At the DFT-r2SCAN level, the 99Ru nuclear gamma resonance (NGR) spectrum of MgRuGa in Pmmm, no. 47 shows a Ru Mössbauer isomer shift with respect to ruthenium metal of -0.34 mm/s, a quadrupolar coupling constant at the Ru nucleus of 0.80 mm/s, a Ru-site Vzz of 10.3 ×10²¹ V/m² and a quadrupole asymmetry parameter for ruthenium of 0.80.